compound; system; method; remark; molecular adsorption energy (negative if bound) [eV]
amorphous SiO2 surface with an OH density of 4.1 nm⁻²; "bis(tert-butylimido)bis(dimethylamido)molybdenum adsorbed on a full inhibitor layer of trimethoxy(propyl)silane (bound by Si(nPr)(OMe)3 + H* → SiC5H13O2* + CH4O; 2.8 per nm²), less one molecule per cell,, supercell area of 1.45 nm²"; HSE06-D3(BJ)//r2SCAN+rVV10; "not checked against measurements; one patch of a glass that a learned potential made; the slab has a lower form"; -1.00
bare Ru(0001) surface; "bis(ethylcyclopentadienyl)ruthenium adsorbed on a full inhibitor layer of pentanenitrile (bound by BuCN → C5H8N* + ½ H2; 2.5 per nm²), supercell area of 1.57 nm²"; rev-vdW-DF2//r2SCAN+rVV10; not checked against measurements; -0.77